With PBE+D3, we obtain for Sr2PbSnF8 (space group P4mm) a calculated smallest direct gap of 3.433 eV.
With MACE-MPA-0 (machine-learned potential), we obtain for NaLiC2 (space group C2/c) ((001) in-plane biaxial strain of -1.5%) a volume of 14.4 Å³ per atom.
With LDA, we obtain for sulphur (space group Pm-3m) a density of states within about 0.2 eV of the Fermi level of 0.467 states/eV per atom and a mean Fermi velocity of 14.72 10⁵ m/s.
Calculations on Sr2SeSO2 (space group R3m) with PBEsol yield a formation energy of -1.76 eV per atom.